DFT results

According to r2SCAN, Ni3RuGa4 (space group P4/mmm) has a second-order elastic constant C11 of 237 GPa, a second-order elastic constant C12 of 169 GPa, a second-order elastic constant C13 of 145 GPa, a second-order elastic constant C33 of 290 GPa, a second-order elastic constant C44 of 90.2 GPa and a second-order elastic constant C66 of 103 GPa.
At the r2SCAN level, Nb4MoRu3 (space group Pmmm) shows a modulus of rigidity (G) of 77.9 GPa, a tensile modulus of 211 GPa, a Poisson ratio (ν) of 0.35, a ρ of 10 g cm⁻³, a bulk modulus B of 242 GPa and a universal anisotropy of 0.11.
At the r2SCAN+rVV10 level, C15H12N2OS (space group P-1, triclinic) shows a second-order elastic constant C24 of -1.2 GPa, a second-order elastic constant C25 of 1.3 GPa, a second-order elastic constant C26 of -3.3 GPa, a second-order elastic constant C34 of 0.6 GPa, a second-order elastic constant C35 of -1.4 GPa and a second-order elastic constant C36 of 2.0 GPa.
At the r2SCAN level, Al1 Ge2 Ta5 (space group I4/mcm, tetragonal) shows an unscreened Drude plasma energy of 2.47 eV, a lowest of the three principal unscreened plasma energies of 2.40 eV, a lowest bulk plasmon energy of 20.38 eV, a solar energy absorption of an opaque layer of 45 %, a visible light transmission (VLT) through a 10 nm film of 23 % and a width of the photon-energy range with hyperbolic dispersion of 0.00 eV.
At the HSE06 level, Mn1 O8 Pa1 Si2 (space group I-4m2, tetragonal) shows a theoretical electronic band gap of 0.88 eV.
At the r2SCAN level, Li3 Nd1 Sb2 (space group P-3m1, trigonal) shows a density of states at the Fermi level of 0.016 per eV per atom.
At the r2SCAN level, Ba2 Ge4 Ir1 Pt3 (space group P-4m2, tetragonal) shows a density of states at the Fermi level of 0.50 per eV per atom.
At the r2SCAN level, Mg2IrIn (space group P4/mmm) shows an electric field gradient V_zz at Mg of 1.05 ×10²¹ V/m², a (V_xx − V_yy)/V_zz at the Mg site of 0.00, a magnitude of C_Q(Mg) of 5.04 MHz, a highest NQR transition frequency for Mg of 1.51 MHz, an electric field gradient V_zz at In of 3.01 ×10²¹ V/m² and a (V_xx − V_yy)/V_zz at the In site of 0.00.
At the r2SCAN level, Nb3 Rh1 Ti4 (space group Pmmm, orthorhombic) shows a Ti 3d contribution to N(E_F) in states per eV per Ti atom of 1.24, a Nb 4d contribution to N(E_F) in states per eV per Nb atom of 1.29 and a Rh 4d contribution to N(E_F) in states per eV per Rh atom of 0.29.
At the r2SCAN level, Rb4Pa3Si4O17 (space group C2/m) shows a heat of formation of -3.17 eV per atom.
At the r2SCAN+rVV10 level, C36H38N4O2 (space group C2, monoclinic) shows a V/N of 8.9 Å3/atom.
At the r2SCAN level, Ag2 Ba6 P1 (space group P21/c, monoclinic) shows a mean Bader atomic volume of barium of 44.9 Å^3, a mean Bader atomic volume of silver of 59.4 Å^3 and a mean Bader atomic volume of phosphorus of 42.0 Å^3.